Ge5Si (100) (P21/m), hydrogen-terminated film, 13.8 Å thick | HSE06 | EA 3.4 eV
CuScBaTe3 (010) (P21/m), 8.5 Å thick | r2SCAN | EA 3.3 eV
HgTl2Br4 (100) (C2/m), 11.8 Å thick | r2SCAN | EA 3.9 eV
SnMgGe2O6 (001) (C2/c), 5.4 Å thick | PBEsol | EA 3.0 eV
ordered Na0.5Li0.5BeP (11-20) (P-3m1), 3.6 Å thick | HSE06 | EA 2.0 eV
potassium hexafluoroiridate(V), slab model of the (11-20) surface, ~8 Å thick, indexed on the ordered crystal's axes, outermost F replaced by Br | HSE06 (remark: doubtful: the cells may be in different spin or electronic states, so their differences needn't come from the stated change) | EA 5.7 eV
ZnCdMgTe3 (010) (Imm2), 6.7 Å thick | LDA | EA 3.7 eV
ordered In0.25Al0.75P0.5As0.5 (010) (Cm), 10.0 Å thick | r2SCAN | EA 4.3 eV
PtTl2Cl5Br (100) (I4mm), 13.8 Å thick | LDA | EA 5.5 eV
AlCuSeTe (010) (Cc), 16.3 Å thick | r2SCAN+rVV10 | EA 3.8 eV
zirconium(II) iodide, neutral V(I) (site 2 of 2) in a sheet, 36-atom simulation cell | LDA | EA 3.7 eV
Ga3Al3Sb2PAs3 (Cm), (010) surface, 6.1 Å film | PBEsol | EA 5.0 eV
ZnPS3 (P-1), isolated sheet, 2-layer-thick film | LDA | EA 3.7 eV
ThCs2I6, slab model of the (111) surface, ~14 Å thick, indexed on the ordered crystal's axes, outermost I replaced by Cl | PBEsol | EA 2.2 eV
InCuAg2S4 (100) (I-4), 5.6 Å thick | r2SCAN+D3(BJ)-ATM | EA 4.4 eV
SnGaBiTe (R3m), isolated sheet, 2-layer-thick film | r2SCAN+D3(BJ) (remark: doubtful) | EA 3.8 eV